DFT results

When a tungsten-on-hafnium substitution in monoclinic HfO₂ (charge -1, spin 3/2, about C1 symmetry, nucleus: O with 2 Hf at 2.03 to 2.11 Å and 1 W at 2.11 Å, 2.11 Å from the atom with the most spin) is calculated with HSE06, the isotropic hyperfine parameter a for ¹⁷O is 2.45 MHz, the electron–nuclear dipolar coupling constant T for ¹⁷O (A∥ = A_iso + 2T) is 1.34 MHz, the electric quadrupole interaction constant eQV_zz/h of O-17 is -2.20 MHz, the asymmetry of the EFG tensor is 0.54, the spin density integrated over the atom's Voronoi cell is 0.086 electrons and the atomic s spin population ρ_s (PAW sphere) is -0.001 electrons.
We ran PBEsol on HSE06 geometries on C on O's site next to interstitial Cu in α-quartz SiO2 (P3221) (charge +1, spin 1, about C1 symmetry, nucleus: O with 2 Si at 1.60 to 1.62 Å, 2.84 Å from the atom with the most spin) (remark: the ground state is unsure) and found that its isotropic hyperfine parameter a for ¹⁷O is -2.69 MHz, its electron–nuclear dipolar coupling constant T for ¹⁷O (A∥ = A_iso + 2T) is -2.67 MHz, its electric quadrupole interaction constant eQV_zz/h of O-17 is -4.92 MHz and its spin density integrated over the atom's Voronoi cell is 0.036 electrons.
We ran HSE06 on interstitial nitrogen in ordered Hf₀.₅Zr₀.₅O₂ (No. 7) (polar orthorhombic phase, Hf and Zr in alternate (001) planes, charge +2, spin 1/2, about C1 symmetry, nucleus: O with 2 Zr at 2.06 to 2.18 Å and 1 Hf at 2.09 Å, 2.49 Å from the atom with the most spin) and found that its isotropic hyperfine parameter a for ¹⁷O is -6.03 MHz, its electron–nuclear dipolar coupling constant T for ¹⁷O (A∥ = A_iso + 2T) is -3.21 MHz, its electric quadrupole interaction constant eQV_zz/h of O-17 is 1.96 MHz, its asymmetry of the EFG tensor is 0.10, its spin density integrated over the atom's Voronoi cell is 0.017 electrons and its atomic s spin population ρ_s (PAW sphere) is 0.001 electrons.
We ran HSE06 on a zirconium vacancy in monoclinic ZrO₂ (charge -1, spin 1/2, about C1 symmetry, nucleus: O with 2 Zr at 1.92 to 1.97 Å, 2.57 Å from the atom with the most spin) (remark: the state is in doubt) and found that its isotropic hyperfine parameter a for ¹⁷O is -4.21 MHz, its electron–nuclear dipolar coupling constant T for ¹⁷O (A∥ = A_iso + 2T) is -3.31 MHz, its electric quadrupole interaction constant eQV_zz/h of O-17 is 1.33 MHz, its asymmetry of the EFG tensor is 0.19, its spin density integrated over the atom's Voronoi cell is 0.018 electrons and its atomic s spin population ρ_s (PAW sphere) is 0.001 electrons.
We ran DD-PBE0 on HSE06 geometries on interstitial copper in alpha-Al₂O₃ (No. 167) (charge 0, spin 1/2, about C1 symmetry, nucleus: O with 4 Al at 1.80 to 2.21 Å and 1 Cu at 2.22 Å, 2.21 Å from the atom with the most spin) (remark: this charge is never the stable one) and found that its isotropic hyperfine parameter a for ¹⁷O is -181 MHz, its electron–nuclear dipolar coupling constant T for ¹⁷O (A∥ = A_iso + 2T) is -15.8 MHz, its electric quadrupole interaction constant eQV_zz/h of O-17 is 2.38 MHz and its spin density integrated over the atom's Voronoi cell is 0.109 electrons.
We ran r2SCAN on HSE06 geometries on a pair made of an indium vacancy and a zinc-on-indium substitution in cubic In₂O₃ (charge -1, spin 1/2, on the In site with 6 O at a mean 2.18 Å and the In site with 6 O at a mean 2.19 Å, about C1 symmetry, nucleus: O with 1 O at 1.31 Å and 1 In at 2.47 Å, with the most spin) (remark: in a test radical the isotropic part was over 25% off the all-electron value) and found that its isotropic hyperfine parameter a for ¹⁷O is -76.7 MHz and its electron–nuclear dipolar coupling constant T for ¹⁷O (A∥ = A_iso + 2T) is -92.3 MHz.
We ran PBEsol on HSE06 geometries on a pair made of a nitrogen-on-oxygen substitution and a nitrogen-on-oxygen substitution in zincite (ZnO) (charge -1, spin 1/2, about Cs symmetry, nucleus: O with 4 Zn at 1.97 to 2.00 Å, 3.25 Å from the atom with the most spin, mean of 2 alike) and found that its isotropic hyperfine parameter a for ¹⁷O is -2.97 MHz, its electron–nuclear dipolar coupling constant T for ¹⁷O (A∥ = A_iso + 2T) is -3.19 MHz, its electric quadrupole interaction constant eQV_zz/h of O-17 is 0.20 MHz and its spin density integrated over the atom's Voronoi cell is 0.019 electrons.
We ran r2SCAN on HSE06 geometries on a copper-on-titanium substitution in anatase (TiO₂) (charge -2, spin 1/2, about C2v symmetry, nucleus: O with 2 Ti at 1.86 to 1.93 Å and 1 Cu at 1.96 Å, 1.96 Å from the atom with the most spin, mean of 2 alike) (remark: in a test radical the isotropic part was over 25% off the all-electron value) and found that its isotropic hyperfine parameter a for ¹⁷O is -48.7 MHz and its electron–nuclear dipolar coupling constant T for ¹⁷O (A∥ = A_iso + 2T) is -10.3 MHz.
We ran r2SCAN on HSE06 geometries on a pair made of an oxygen vacancy and a lithium-on-zinc substitution in InGaZnO₄ (No. 10) (Ga and Zn ordered in rows, charge 0, spin 1/2, on the O site with 3 In and 1 Zn at a mean 2.12 Å, about Cs symmetry, nucleus: O with 1 Zn at 2.03 Å and 3 In at 2.13 to 2.19 Å, 3.94 Å from the atom with the most spin) (remark: this charge is never the stable one; in a test radical the isotropic part was over 25% off the all-electron value) and found that its isotropic hyperfine parameter a for ¹⁷O is -76.2 MHz and its electron–nuclear dipolar coupling constant T for ¹⁷O (A∥ = A_iso + 2T) is -10.9 MHz.
When an iron-on-gallium substitution in beta-Ga₂O₃ (No. 12) (charge 0, spin 5/2, on the Ga site with 6 O at a mean 2.00 Å, about Cs symmetry, nucleus: O with 3 Ga at 1.86 to 2.07 Å and 1 Fe at 2.05 Å, 2.05 Å from the atom with the most spin) is calculated with DD-PBE0 on HSE06 geometries, the isotropic hyperfine parameter a for ¹⁷O is -9.97 MHz, the electron–nuclear dipolar coupling constant T for ¹⁷O (A∥ = A_iso + 2T) is -2.91 MHz, the electric quadrupole interaction constant eQV_zz/h of O-17 is -2.70 MHz and the spin density integrated over the atom's Voronoi cell is 0.085 electrons.